DFT results

DFT (r2SCAN) predicts that tetragonal CuAuTi4 (P4/mmm) has a computed VBM–CBM gap of 0.00 eV. BLYP gives rhombohedral Cu2AuLa (R3m) a computed VBM–CBM gap of 0.00 eV. hybrid DFT (HSE06) gives orthorhombic ordered Ta0.75Nb0.25W (Pmm2) a computed VBM–CBM gap of 0.00 eV. hybrid DFT (HSE06) gives trigonal NbTiCN (P-3m1) (in the TiMoCN lattice) a computed VBM–CBM gap of 0.00 eV. vdW-DF3-opt2 gives trigonal Cd2SrBa2 (P-3m1) (in the Ba2SrIn2 lattice) a computed VBM–CBM gap of 0.00 eV. hybrid DFT (HSE06) predicts that MoPdNi4 (F-43m) has a computed VBM–CBM gap of 0.00 eV. hybrid DFT (HSE06) gives trigonal YLi2NaP2 (P-3m1) (in the NaLi2YAs2 lattice) a computed VBM–CBM gap of 1.15 eV. hybrid DFT (HSE06) gives BaSnF6 (Fm-3m) (-1.6% biaxial strain in the (001) plane) a computed VBM–CBM gap of 8.28 eV. DFT (PBEsol) predicts that monoclinic HgNa2SiS3Se (Cm) has a computed VBM–CBM gap of 1.06 eV. LAK predicts that tetragonal CuYOTe (P4/nmm) has a computed VBM–CBM gap of 1.71 eV. DFT (LDA) gives MoRuRhSi (I4/mmm) a computed VBM–CBM gap of 0.00 eV. HSE03+SOC predicts that monoclinic ordered MoGe0.5Si1.5 (C2) (in the Ti2GeSi3 lattice) has a computed VBM–CBM gap of 0.00 eV. optB88-vdW predicts that LuScS2Br2 (Pmm2) has a computed VBM–CBM gap of 2.10 eV. hybrid DFT (HSE06) predicts that triclinic MoNbW8 (P-1) (-3% biaxial strain parallel to (001)) has a computed VBM–CBM gap of 0.00 eV. hybrid DFT (HSE06) gives trigonal Ge3STe5 (P3m1) a computed VBM–CBM gap of 0.00 eV. DFT (r2SCAN) predicts that orthorhombic PdCuBa2Ge6 (Amm2) has a computed VBM–CBM gap of 0.00 eV. hybrid DFT (HSE06) predicts that TaIr3 (P63/mmc) has a computed VBM–CBM gap of 0.00 eV. hybrid DFT (HSE06) predicts that trigonal ordered Cd0.5Hg0.25Zn0.25S (P3m1) has a computed VBM–CBM gap of 1.62 eV. hybrid DFT (HSE06) gives rhombohedral ordered Hf0.5Zr0.5Ge (R-3m) a computed VBM–CBM gap of 0.00 eV. hybrid DFT (HSE06) predicts that monoclinic ordered Mg0.5Zn0.5S0.75Se0.25 (Pm) has a computed VBM–CBM gap of 3.39 eV. HISS+SOC predicts that monoclinic TaInSe4 (P2/c) (remark: doubtful) has a computed VBM–CBM gap of 0.46 eV. RS-DDH predicts that Ca3BSbO3 (P63/mmc) has a computed VBM–CBM gap of 3.33 eV. HSEsol predicts that rhombohedral AuSr2O2I (R-3m) has a computed VBM–CBM gap of 3.45 eV. r2SCAN+rVV10 predicts that LaIrCu (Imma) has a computed VBM–CBM gap of 0.00 eV. hybrid DFT (HSE06) predicts that monoclinic ordered PbS0.5Se0.5Te (C2) (remark: doubtful: the k-points may have missed a band edge, or a crossing of bands) has a computed VBM–CBM gap of 0.19 eV. In the lab, unstrained ZnO (zinc blende, F-43m) shows a band gap of 3.27 eV. vdW-DF2 gives ZnO (F-43m) (-1.6% biaxial strain in the (110) plane) a computed VBM–CBM gap of 0.62 eV. hybrid DFT (HSE06) predicts that rhombohedral ordered AlP0.75Sb0.25 (R3m) (-1.2% strain applied along the [0001] axis) has a computed VBM–CBM gap of 0.70 eV. hybrid DFT (HSE06) gives CdZn3Se3Te (Pmm2) (+2.4% uniaxial strain along [010], other dimensions held) a computed VBM–CBM gap of 1.64 eV. DFT (r2SCAN) predicts that tetragonal CdCuAgSiSe4 (I-4) (+3.6% strain along the [110] axis, no transverse cell relaxation) has a computed VBM–CBM gap of 0.47 eV. HSEsol predicts that La5YAu4Hg2 (I4mm) has a computed VBM–CBM gap of 0.00 eV. Measurements on unstrained GaN (hexagonal (C6v)) find a band gap of 3.5 eV (single crystal, direct). hybrid DFT (HSE06) gives rock-salt GaN (Fm-3m) (-3% biaxial strain in the (111) plane) a computed VBM–CBM gap of 2.17 eV. hybrid DFT (HSE06) predicts that hexagonal KGeAs (P63mc) (in the KGeP lattice) has a computed VBM–CBM gap of 1.38 eV.